DFT results

[r2SCAN] ordered W₀.₂₅Mo₀.₇₅ [Pm3̄n], neutral Mo on the W site, 32-atom host supercell, W-rich regime: defect formation energy = -0.1 eV
[TM] Ti6Ru7Al16 [Fm-3m], neutral Ru vacancy (site 2 of 2), 29-atom cell, from the pure elements (remark: doubtful: it includes the strain energy of another functional's geometry): defect formation energy = 2.1 eV
[r2SCAN+SOC] Al₂B₃Ga₃P₈ [P222], neutral Al on the B site (site 1 of 3), relative to the pure elements, supercell of 32 atoms: defect formation energy = -1.8 eV
[r2SCAN+rVV10] AlFePd₆ [P4/mmm], neutral Pd on the Al site, relative to the pure elements, supercell of 32 atoms (remark: doubtful: it includes the strain energy of another functional's geometry): defect formation energy = 2.2 eV
[r2SCAN] Ti7Al [Fm-3m], neutral Ti vacancy (next to 12 Ti), 32-atom cell, Al-rich: defect formation energy = 1.8 eV
[vdW-DF3-opt2] NbTi3O8 [Pmm2], neutral Nb-on-Ti antisite (site 1 of 3), 24-atom cell, from the pure elements (remark: doubtful: it includes the strain energy of another functional's geometry): defect formation energy = 2.3 eV
[SevenNet-l3i5+D3(BJ) (machine-learned potential)] Cd3ZnS4 [Pm], neutral Cd vacancy (site 6 of 6), 32-atom cell, from the pure elements: defect formation energy = 3.3 eV
[PBEsol] Al₆As₃GaP₄ [R3m], neutral Al vacancy defect (site 3 of 6), relative to the pure elements, supercell of 42 atoms (remark: doubtful): defect formation energy = 5.0 eV